formula, system, theory, remark, length of the shortest adsorbate-to-surface F-Ta bond [angstrom]
F2 adsorbed on θ-TaN(0001) whose next N layer is fully replaced by NH, "coverage 1.12 per nm², reacted: split into 2 × F (on Ta), 1 F-F bond opened", r²SCAN+rVV10, an idealized termination, 1.92